Calculated properties

At the optPBE-vdW level, CsRbAu2H6 (cesium rubidium gold hydride) (space group I-4m2, No. 119) (remark: doubtful) shows an electron effective mass m* of 0.47 m_e.

According to rev-vdW-DF2, K2NaRhH6 (space group P-3m1) has an electron effective mass m* of 0.77 m_e.

At the r2SCAN level, La3BiS3 (space group C2/m) shows an electron effective mass m* of 0.49 m_e.

According to r2SCAN, Cu2InBTe2Se2 (space group P1, No. 1) has an electron effective mass m* of 0.11 m_e.

At the HSE06 level, In2Al3As2Sb3 (space group Imm2, No. 44) shows an electron effective mass m* of 0.09 m_e.

According to MS0, MgTa2O6 (magnesium ditantalate) (space group C2/m, No. 12) (remark: doubtful) has an electron effective mass m* of 1.52 m_e.

At the rMGGAC level, RbTaSI2Cl2 (space group C2, No. 5) shows an electron effective mass m* of 2.23 m_e.

According to BEEF-vdW, In2GaAl3P6 (indium gallium aluminum phosphide) (space group C222, No. 21) has an electron effective mass m* of 0.38 m_e.

At the PBEsol level, CsKH2 (space group R3m) shows an electron effective mass m* of 0.44 m_e.

At the HSE06 level, ZnSnSbP (space group Cc, No. 9) shows an electron effective mass m* of 0.06 m_e.

At the SCAN+rVV10 level, Au2In2TeSe3 (space group C2, No. 5) shows an electron effective mass m* of 0.28 m_e.

At the PBEsol level, KNa5H4F2 (space group Cm) shows an electron effective mass m* of 0.55 m_e.

At the EV93 level, BaPb3S4 (barium lead sulfide) (space group Cmmm, No. 65) (remark: doubtful) shows an electron effective mass m* of 0.23 m_e.

According to PBEsol, Ca2YAuO6 (space group Fm-3m) (remark: doubtful) has an electron effective mass m* of 0.46 m_e.

According to PBEsol, KLuRuH6 (potassium lutetium ruthenium hydride) (space group F-43m, No. 216) has an electron effective mass m* of 0.67 m_e.

At the SOGGA level, Cs3NaTe (cesium sodium telluride) (space group Pm-3m, No. 221) shows an electron effective mass m* of 0.26 m_e.